vdW-DF3-opt2 gives BaCa5I6F6 (Pmm2) an incompressibility of 26 GPa.
LDA predicts that YMgAl (P-62m) has a volume of 22 Å3/atom.
r2SCAN predicts that MgTcB4 (Pbam) has a ρ of 4.82 g/cm³, an energy relative to the most stable decomposition products of 66 meV per atom, a cohesion energy of 5.72 eV/atom and a total DOS at the Fermi energy of 0.21 per eV per atom.
HSE06 gives PON (Pnma) an ion-clamped dielectric constant of 2.83, a frequency of the lowest Γ-point optical mode of -143 cm^-1 and a maximum zone-center phonon frequency with LO-TO splitting of 1668 cm^-1.
r2SCAN gives NaSrBrCl2 (P63mc) an ion-clamped dielectric constant of 2.55, a frequency of the lowest Γ-point optical mode of 32 cm^-1, a maximum zone-center phonon frequency with LO-TO splitting of 249 cm^-1 and a mean infrared-active phonon frequency of 75 cm^-1.
r2SCAN gives PbZn19Sn2S19 (P3m1) (wavelength: 555, thickness: 200) a smallest principal value of ħω_p of 0.00 eV, a ratio of the second-largest to the largest principal plasma energy of 1, an optical reflectance for 555 nm light of 19 %, a localised surface plasmon Q factor (−ε1/ε2) for 555 nm light of 0.00, a L* of 51 and a redness (a*) of 4.
r2SCAN predicts that Na4Ga3N3 (P3m1) has a largest site-resolved magnetic moment of 0.10 μB, a volume magnetization μ0M of 0.02 T and an absolute DOS spin polarization at EF of 6 %.
r2SCAN+rVV10 with independent particles and HSE06's gap, at 589 nm gives Ba3SrTa2O9 (P63/m) (gap: HSE06, wavelength: 589, thickness: 500) a real part of the refractive index at 589 nm (provided the direct gap exceeds the photon energy) of 1.96 and an optical birefringence at λ = 589 nm (provided ħω is below the direct bandgap) of 0.068.